Simulation summary

r2SCAN+rVV10 predicts that the SrSn$_{2}$As$_{2}$(0001) [R$\bar{3}$m]/Zr$_{3}$GeO$_{8}$(001) [I$\bar{4}$2m] interface (remark: this method failed a lab check: work of separation) has a work of separation of 0.40 J/m².

r2SCAN+rVV10 gives Fm-3m TbTe(100) on Pmmn CuTe(001) a work of separation of 1.01 J/m², a shortest distance across of 3.06 Å and a contact potential of -1.37 eV.